DFT results

compound; symmetry; system; functional; remark; result
solid Mo(iPr-amd)(C5Me5)(NtBu); -; molecular crystal, space group P212121, 4 formula units per primitive cell; r²SCAN-D4//rev-vdW-DF2; the same calculation in rev-vdW-DF2 missed its lab check on differences between like compounds; "static-lattice sublimation energy 113.9 kJ/mol; sublimation enthalpy at 298 K from the static energy with a −2RT correction 109.0 kJ/mol; change in D4 dispersion energy on sublimation (static, gas minus crystal) 82.7 kJ/mol"
gas-phase ion-pair formation e⁻ + IrCp(CO)(N2) → IrCp(CO)⁻ + N2⁺ + e⁻; -; -; PBE0-D3(BJ)//ωB97X-D3(BJ); not checked against measurements; thermochemical threshold E_th(0 K) 15.67 eV
β-Ga2O3; -; As substitutional on O, charge 0, spin 1/2, on the O site with 3 Ga at a mean 1.91 Å, about Cs symmetry, nucleus: O with 3 Ga at 1.84 to 1.96 Å, 3.2 Å from the atom with the most spin, mean of 2 alike; PBEsol on HSE06 geometries; this charge is never the stable one; "a_iso(¹⁷O) -20.3 MHz; ¹⁷O anisotropic HFCC A_aniso (A∥ = A_iso + 2A_aniso) -4.44 MHz; ¹⁷O quadrupole coupling constant 6.60 MHz; Voronoi atomic spin population ρ 0.033 electrons"
a C vacancy near the interface of SiO2 on the polar faces of 4H-SiC; -; 1.3 Å into the 4H-SiC from interface 1, the Si face, (0001), of 4H-SiC against SiO2, at a site bonded to 4 Si; HSE06; "one site in one model; the defect moves or rebonds away from this site; this method missed its lab check; includes rebonding"; "vertical transition level for charge +2 to +1 above the VBM of 4H-SiC 2.35 eV; ionic relaxation energy in charge state +1 after a vertical transition from charge state +2 0.86 eV; vertical transition level for charge +1 to +2 above the VBM of 4H-SiC 0.34 eV; ionic relaxation energy in charge state +2 after a vertical transition from charge state +1 1.15 eV; ΔQ between the relaxed geometries of charge states +2 and +1 6.4 amu^½ Å"
CuAl2; I4/mcm; Ar substitutional on Al; PBEsol + defect scattering theory; not checked against measurements; direction-averaged residual resistivity per atomic percent in the dilute limit 12.3 μΩ cm per at.%
single gas-phase pair of neutral Y and Sb atoms; -; lowest-lying state found, measured from the free-atom dissociation limit; scalar-relativistic MP2; "not checked against measurements; less sure, as one determinant describes the pair poorly"; interaction energy at a separation of 1.6 Å 24.13 eV
the reaction acac* + N2H4* → Hacac* + NH2NH* on Mo(321); -; Hacac: acetylacetone (enol), acac: acetylacetonate; optB88-vdW//rev-vdW-DF2; the same calculation in rev-vdW-DF2 missed its lab check; activation energy relative to the separately adsorbed reactants 1.14 eV
C2H5(ads) → CH3(ads) + CH2(ads) on PtSi(011) with Si termination, axes b < a < c; -; -; RPBE//rev-vdW-DF2; not checked against measurements; reaction energy relative to isolated adsorbed species, without coadsorbate interactions 0.39 eV
the reaction HCOOH* → COOH* + H* on Rh(111) precovered with 3.0 CH2CHCH2 per nm²; -; 1.01 nm² cell; RPBE//rev-vdW-DF2; -; reverse E_a relative to isolated adsorbed products 1.06 eV
gas-phase ligand exchange between SnCl2 and Al(CH3)3 to form Sn(CH3)Cl and Al(CH3)2Cl; -; -; CCSD(T)//ωB97X-D3(BJ); not checked against measurements; enthalpy of reaction at 298 K -21.3 kJ/mol
baddeleyite (ZrO2); -; H–Al complex (H_i–Al_Zr), lowest-energy configuration for each charge state; HSE06; "it may have changed its form; not checked against measurements"; strain-induced shift in formation energy under +2% in-plane biaxial strain on (001), charge state q = 0 195 meV
HfO2; P2_1/c; baddeleyite-type, a < b < c setting, β = 100°, fully relaxed uniaxial tension in the [101] direction; r2SCAN; -; "deformation energy ΔE at 6.2% strain in tension 27.2 meV/atom; deformation energy ΔE at 7.5% strain in tension 34.5 meV/atom"
t-Hf0.5Zr0.5O2:Al (P42/nmc) with 6.25% Al on the cation sublattice and 1.56% charge-compensating V_O on the O sublattice; -; epitaxially strained to the (111) plane of the polar phase at -3% biaxial strain, in its own lowest-energy orientation, single Hf15Zr15Al2O63 SQS; HSE06 on r²SCAN+rVV10 geometries; "not checked against measurements; the tetragonal cell is distorted, and is tetragonal only on average"; computed energy gap (counting any defect levels) 5.67 eV
bare TiN(100) following bromine adsorption, 8.4 × 10¹⁴ cm⁻² Br added; -; removal of one surface atom as TiBr(g), surface area of 0.71 nm² per cell; r²SCAN+rVV10; "not checked against measurements; an upper bound"; energy required for removal at the least strongly held site found, any ligands being taken from the surface 6.79 eV
gaseous Sc(SH)3; -; name: tris(sulfanyl)scandium; CCSD(T)//ωB97X-D3(BJ); not checked against measurements; "first vertical ionization energy 10.10 eV; adiabatic ionisation potential (AIP) 9.16 eV; vertical electron affinity 1.18 eV; adiabatic electron affinity 1.47 eV; vertical detachment energy (VDE) of the anion 1.71 eV"
w-Al0.67Sc0.33N with Be at 12.5% of the metal sites and charge-balancing vacancies at 4.17% of the N sites; -; stress-free, Al26Sc16Be6N46 SQS supercell, one configuration; r²SCAN+rVV10; -; stiffened longitudinal acoustic velocity along c 8.49 km s⁻¹
amorphous In-Ga oxide (In:Ga = 1:5); -; "O atom (bonded to 3 Ga; 3.92 Å from the defect) at interstitial H (charge +1; as a hydroxyl; nearest metals Ga at 2.4 Å, Ga at 2.5 Å, In at 2.7 Å, Ga at 2.8 Å and Ga at 3.0 Å)"; HSE06 on r²SCAN geometries; "such values missed their lab check; a learned potential made the glass"; ¹⁷O quadrupolar coupling constant C_Q 6.12 MHz
bare, unpassivated (110) NiAl; -; "surface Al atom (bonded to 6 Ni and 4 Al, and to N of the adsorbate; level with the adsorbate-free surface's top heavy atom) beside intact adsorbed Co(CO)3(NO), at a coverage of 1.08/nm²"; PBEsol ΔSCF on r²SCAN+rVV10 geometries; its lab check passed, but had no case like this; aluminum 2p3/2 core-electron binding energy shift (ΔCEBE) from the same level in the substrate 0.00 eV
Li2Ni12P7; P-6; r2SCAN structure; PBEsol; -; "ρ₀λ product along a (constant mean free path approximation) 25.5 ×10⁻¹⁶ Ω m²; (ρ₀λ)_c, constant mean free path 12.0 ×10⁻¹⁶ Ω m²; resistivity-mean free path product ρλ in the constant-λ approximation (from the orientationally averaged conductivity) 18.5 ×10⁻¹⁶ Ω m²"
Pt(111) + 3.7 F nm⁻² (terrace); -; etch step *PtF3 + *F → PtF4(g) (the Pt is an adatom, and takes F from the terrace), surface area of 1.07 nm² per cell; transition-state theory on RPBE//r²SCAN+rVV10; "not checked against measurements; its electronic state is in doubt; the products lie above the transition state"; "log10(k/s⁻¹) for barrier crossing at 25 °C 2.5; log10(k/s⁻¹) for barrier crossing at 250 °C 7.0; log10(k/s⁻¹) for barrier crossing at 600 °C 9.4"
reaction Si(CH3)2(N(C(CH3)(NCH3))(CH3))* → Me-amd* + Si(CH3)2* on Cu(111); -; Me-amd: N,N'-dimethylacetamidinate; optB88-vdW//rev-vdW-DF2; not checked against measurements; reaction energy relative to isolated adsorbed species, without coadsorbate interactions 0.62 eV
wurtzite AlN; -; Cl substitutional on N, charge +2, defect conc. 1E20 cm-3, w/o free-carrier scattering; HSE06 (partly with r²SCAN force constants) + T-matrix and Boltzmann transport; "the same calculation in r2SCAN missed its lab check on dopants that give free carriers; the defect's scattering is probably a little low"; "average inverse phonon lifetime due to defects at 2 THz 0.29 ns⁻¹; average inverse phonon lifetime due to defects at 3 THz 2.1 ns⁻¹; average inverse phonon lifetime due to defects at 4 THz 15 ns⁻¹; average inverse phonon lifetime due to defects at 6 THz 180 ns⁻¹; average inverse phonon lifetime due to defects at 8 THz 140 ns⁻¹; average inverse phonon lifetime due to defects at 12 THz 130 ns⁻¹"
unmodified WO3(001) in the monoclinic phase; -; ordered monolayer of the phosphonic acid C12H27O3P (R-PO(OH)2 → RPO3H* + H*, R = dodecyl, H* on a surface anion); r²SCAN+rVV10 on rev-vdW-DF2 geometries; "this kind of calculation missed its lab check; at one density or more, protons moved, so the layer isn't quite the equation's product"; packing density with the lower energy per molecule (1.84 vs. 3.69) 1.84 molecules/nm²
hexagonal GaN; -; La substitutional on Ga, isotropic average, with 1e20 neutral defects per cm³; HSE06 (partly with r²SCAN force constants) + T-matrix and Boltzmann transport; "the same calculation in r2SCAN missed its lab check; from a small supercell, whose images affect the defect strongly"; "thermal conductivity (lattice part, 200 K) 124 W m⁻¹ K⁻¹; thermal conductivity (lattice part, 400 K) 75.6 W m⁻¹ K⁻¹; thermal conductivity (lattice part, 600 K) 56.4 W m⁻¹ K⁻¹"
4H-SiC; -; O–P complex (O_i–P_Si), lowest-energy configuration for each charge state; HSE06; not checked against measurements; "shift of the defect formation energy on -1.5% hydrostatic volume change, q = +1, Fermi level pinned at the valence band maximum 157 meV; shift of the defect formation energy on +1.5% hydrostatic volume change, q = +1, Fermi level pinned at the valence band maximum -152 meV; change in defect formation energy at -2% biaxial strain in the (001) plane for charge state +1, with the Fermi level at the VBM 32 meV; change in defect formation energy at +2% biaxial strain in the (001) plane for charge state +1, with the Fermi level at the VBM 105 meV; change in defect formation energy at -1% strain under uniaxial stress along [100] for charge state +1, most favorable orientation, Fermi level at the VBM 30 meV; change in defect formation energy at +1% strain under uniaxial stress along [100] for charge state +1, most favorable orientation, Fermi level at the VBM 18 meV"
VSi2; P6222; off-center B on V's site; RPBE; not checked against measurements; "relative formation energy of B (most stable site = 0) under extreme V-rich conditions, at which a native defect forms at no energy cost 4.43 eV; relative formation energy of B (most stable site = 0) under extreme Si-rich conditions, at which a native defect forms at no energy cost 0.39 eV; defect formation energy relative to the lowest-energy B site, with chemical potentials halfway between their extremes 2.01 eV"
Cl-terminated Si(001)-(2×1); -; "reaction SiH4(g) + Cl* → H* + SiH3Cl(g) (exchange with a surface group; the two bonds swap partners) at a surface Ge atom next to Si, A = 2.36 nm² per surface cell"; r²SCAN+rVV10; -; ZPE shift of the initial-state adsorption energy (before reaction) 0.03 eV
gaseous In(iPr-fmd)2; -; name: bis(N,N'-diisopropylformamidinato)indium; ωB97X-D3(BJ); -; E_ZPE 11.833 eV
Lu-doped wurtzite GaN with Lu on 8.33% of cation sites; -; (0001) film, +3% epitaxial strain, one Ga44Lu4N48 SQS supercell; r2SCAN; not checked against measurements; square of the thickness-mode electromechanical coupling factor k_t 6.7 %
gaseous Se(CF3)⁻; -; singlet, anion of: (trifluoromethyl)selenium; ωB97X-D3(BJ); -; r(Se-C) 1.905 Å
dissociation of an isolated GaCl(NH2)2 molecule into Ga(NH2)2 and Cl⁻ upon capture of a free electron; -; -; ωB97M-V//ωB97X-D3(BJ); not checked against measurements; thermochemical threshold E_th(0 K) 0.99 eV
Si(100)-(2×1), with one H on each dimer atom, after replacing 5.1 H per nm² by I; -; 1.18 nm² cell; r²SCAN+rVV10; -; no. of broken back bonds (whole cell) 0.0